DFT results

AsGaIn₃P₃ (space group Amm2), under biaxial strain of +3% in the (001) plane by HSE06 => lattice constant a 4.259 Å, lattice constant b 8.503 Å, lattice constant c 11.35 Å, density 4.704 g/cm³, mean distance to the nearest neighbour 2.499 Å, shortest distance from Ga to its first shell of neighbours 2.423 Å
Be₂P₂Sr (space group I4/mmm) by PBEsol => lowest optical phonon at the zone centre (negative if imaginary) 112.2 cm⁻¹